Simulation summary

compound	symmetry	functional	net magnetic moment μ [Bohr magnetons per atom]
Ni5AlSi	P4/mmm	r2SCAN	0.04
ZnInMoF6	P312	r2SCAN+U	0.33
SrCrCoP2	I-4m2	r2SCAN	0.00
Sc4Os7Ge6	Im-3m	r2SCAN	0.07
Ba2CuMoO6	I4/mmm, no. 139	r2SCAN+U	0.00
EuNiOSe	P4/nmm	r2SCAN	1.25
PaSe4Sn2	Pbam, no. 55	r2SCAN+rVV10	0.00
iron oxyfluoride	Pmc21, no. 26	r2SCAN+U	0.00
FeS4V2	C2/m, no. 12	r2SCAN	0.00
Cl6CsMnMo	P312, no. 149	r2SCAN+U+rVV10	0.89
I4InMnRb	P21/m, no. 11	r2SCAN+U+rVV10	0.00
BaNi6As2	P4/mmm	r2SCAN	0.22